## InGaS2 (R3m)
the Wannier-Mott model (on r²SCAN's masses and permittivity) results
Wannier-Mott exciton radius: 20.7 Å
Wannier-Mott exciton binding energy: 0.061 eV

## Cu₆GeWS₈ (F-43m, cubic)
the Wannier-Mott model (on r²SCAN's masses and permittivity) results
Wannier-Mott exciton radius: 23.0 Å
Wannier-Mott exciton binding energy: 0.042 eV

## Ge₂SeBr₂ (Cm, monoclinic)
the Wannier-Mott model (on r²SCAN's masses and permittivity) results
Wannier-Mott exciton radius: 22.2 Å
Wannier-Mott exciton binding energy: 0.038 eV

## SrCaCdAs₂ (Cmc2₁, orthorhombic)
the Wannier-Mott model (on r²SCAN's masses and permittivity) results
Wannier-Mott exciton radius: 55.2 Å
Wannier-Mott exciton binding energy: 0.014 eV

## NaSnN (P63mc)
the Wannier-Mott model (on r²SCAN's masses and permittivity) results
Wannier-Mott exciton radius: 23.4 Å
Wannier-Mott exciton binding energy: 0.043 eV

## AgCuI2 (I-42d)
the Wannier-Mott model (on r²SCAN's masses and permittivity) results
Wannier-Mott exciton radius: 20.8 Å
Wannier-Mott exciton binding energy: 0.065 eV

## Ag4SbSe4Br (I-4)
the Wannier-Mott model (on r²SCAN's masses and permittivity) results
Wannier-Mott exciton radius: 43.6 Å
Wannier-Mott exciton binding energy: 0.018 eV

## chalcopyrite copper gallium telluride (I-42d, tetragonal)
the Wannier-Mott model (on r²SCAN's masses and permittivity) results
Wannier-Mott exciton radius: 110.9 Å
Wannier-Mott exciton binding energy: 0.006 eV

## beta-digallium triselenide
the Wannier-Mott model (on r²SCAN's masses and permittivity) results
Wannier-Mott exciton radius: 25.8 Å
Wannier-Mott exciton binding energy: 0.042 eV

## kesterite-type Cu₂ZnSiTe₄
the Wannier-Mott model (on r²SCAN's masses and permittivity) results
Wannier-Mott exciton radius: 69.7 Å
Wannier-Mott exciton binding energy: 0.010 eV

## Ge₃Se₂Br₂ (P2₁, monoclinic)
the Wannier-Mott model (on r²SCAN's masses and permittivity) results
Wannier-Mott exciton radius: 26.1 Å
Wannier-Mott exciton binding energy: 0.028 eV

## zinc gallium telluride (P-42m, tetragonal)
the Wannier-Mott model (on r²SCAN's masses and permittivity) results
Wannier-Mott exciton radius: 50.4 Å
Wannier-Mott exciton binding energy: 0.016 eV

## BaCdCl₄ (I4₁/a, tetragonal)
the Wannier-Mott model (on r²SCAN's masses and permittivity) results
Wannier-Mott exciton radius: 4.1 Å
Wannier-Mott exciton binding energy: 0.587 eV

## cesium trichlorostannate (R3m, rhombohedral)
the Wannier-Mott model (on r²SCAN's masses and permittivity) results
Wannier-Mott exciton radius: 15.7 Å
Wannier-Mott exciton binding energy: 0.102 eV

## TaHSe₂ (R3m, rhombohedral)
the Wannier-Mott model (on r²SCAN's masses and permittivity) results
Wannier-Mott exciton radius: 7.2 Å
Wannier-Mott exciton binding energy: 0.106 eV

## CsNbN₂ (Fd-3m, cubic)
the Wannier-Mott model (on r²SCAN's masses and permittivity) results
Wannier-Mott exciton radius: 17.1 Å
Wannier-Mott exciton binding energy: 0.064 eV

## defect chalcopyrite HgGa2Te4 (I-4)
the Wannier-Mott model (on r²SCAN's masses and permittivity) results
Wannier-Mott exciton radius: 68.2 Å
Wannier-Mott exciton binding energy: 0.011 eV

## LiCa₂C₃H (P4/mbm, tetragonal)
the Wannier-Mott model (on r²SCAN's masses and permittivity) results
Wannier-Mott exciton radius: 13.0 Å
Wannier-Mott exciton binding energy: 0.089 eV

## Cu₂Ga₂Te₃Se (C2, monoclinic)
the Wannier-Mott model (on r²SCAN's masses and permittivity) results
Wannier-Mott exciton radius: 112.5 Å
Wannier-Mott exciton binding energy: 0.006 eV

## Ba3In2O6 (I4/mmm)
the Wannier-Mott model (on r²SCAN's masses and permittivity) results
Wannier-Mott exciton radius: 7.3 Å
Wannier-Mott exciton binding energy: 0.232 eV

## Li₃CuZn₂Te₃Se (Cmc2₁, orthorhombic)
the Wannier-Mott model (on r²SCAN's masses and permittivity) results
Wannier-Mott exciton radius: 32.5 Å
Wannier-Mott exciton binding energy: 0.031 eV

## double perovskite Ba₂InSbO₆
the Wannier-Mott model (on r²SCAN's masses and permittivity) results
Wannier-Mott exciton radius: 12.5 Å
Wannier-Mott exciton binding energy: 0.136 eV

## Zn₂GaTe₃I (Cm, monoclinic)
the Wannier-Mott model (on r²SCAN's masses and permittivity) results
Wannier-Mott exciton radius: 36.1 Å
Wannier-Mott exciton binding energy: 0.028 eV

## Ca₃SnH₂ (Cmcm, orthorhombic)
the Wannier-Mott model (on r²SCAN's masses and permittivity) results
Wannier-Mott exciton radius: 35.6 Å
Wannier-Mott exciton binding energy: 0.018 eV

## Na₂Cu₂MgTe₃ (P6₃mc, hexagonal)
the Wannier-Mott model (on r²SCAN's masses and permittivity) results
Wannier-Mott exciton radius: 35.1 Å
Wannier-Mott exciton binding energy: 0.031 eV

## Hg₃Te₂Br₂ (I2₁3, cubic)
the Wannier-Mott model (on r²SCAN's masses and permittivity) results
Wannier-Mott exciton radius: 9.9 Å
Wannier-Mott exciton binding energy: 0.107 eV

## LiMoS₂ (P-1, triclinic)
the Wannier-Mott model (on r²SCAN's masses and permittivity) results
Wannier-Mott exciton radius: 8.5 Å
Wannier-Mott exciton binding energy: 0.077 eV

## Ba₂CuAsF₂ (P6₃/mmc, hexagonal)
the Wannier-Mott model (on r²SCAN's masses and permittivity) results
Wannier-Mott exciton radius: 19.0 Å
Wannier-Mott exciton binding energy: 0.064 eV

## NaSnP (P6₃mc, hexagonal)
the Wannier-Mott model (on r²SCAN's masses and permittivity) results
Wannier-Mott exciton radius: 45.7 Å
Wannier-Mott exciton binding energy: 0.018 eV

## InSn₂I₅ (I4/mcm, tetragonal)
the Wannier-Mott model (on r²SCAN's masses and permittivity) results
Wannier-Mott exciton radius: 19.1 Å
Wannier-Mott exciton binding energy: 0.049 eV

## TlH₂SCl (Pmma, orthorhombic)
the Wannier-Mott model (on r²SCAN's masses and permittivity) results
Wannier-Mott exciton radius: 9.4 Å
Wannier-Mott exciton binding energy: 0.218 eV

## AuAlS₂ (I-42d, tetragonal)
the Wannier-Mott model (on r²SCAN's masses and permittivity) results
Wannier-Mott exciton radius: 23.4 Å
Wannier-Mott exciton binding energy: 0.046 eV